First-principles data

According to DD-r2SCAN, the (Y_{Hf}–V_{O}) defect complex in baddeleyite-type HfO₂ (at the O site with 3 Hf neighbors (average distance 2.08 Å), spin moment 1 μB in the 0 charge state and 0 μB in the -1 charge state) has an offset ΔQ of the potential energy curve minima for charge states 0 and -1 of 2.68 amu^½ Å and a largest atom displacement on changing charge state, 0/-1 of 0.13 angstrom.
According to r2SCAN, substitutional vanadium on the B site in c-BN (μ_tot(q = +2) = 0 μB, μ_tot(q = +1) = 1 μB) has an offset ΔQ of the potential energy curve minima for charge states +2 and +1 of 0.52 amu^½ Å and a largest atom displacement on changing charge state, +2/+1 of 0.04 angstrom.
At the HISS level, the (S_{O}–V_{O}) defect complex in β-Ga₂O₃ (at O sites with 3 Ga neighbors (average 1.91 Å) and 4 Ga neighbors (average 2.01 Å), spin moment 0 μB in the +2 charge state and 1 μB in the +1 charge state, with the +1 charge state in a metastable structure) (remark: one charge is never the lowest (negative U)) shows an offset ΔQ of the potential energy curve minima for charge states +2 and +1 of 3.06 amu^½ Å and a largest atom displacement on changing charge state, +2/+1 of 0.18 angstrom.
At the HSE06 level, interstitial O near the a-Al₂O₃/a-SiO₂ interface (interface 1, depth 2.0 Å into a-Al₂O₃, CN(Al) = 1 and CN(O) = 1 for charge +1, CN(Al) = 3 for charge -2) (remark: one site in one model; a metastable level; includes a wider rearrangement of the stack; not converged with the cell's size; its depth differs with its charge; this method missed its lab check; includes rebonding) shows a total mass-weighted displacement, 0/-1 of 18.3 amu^½ Å.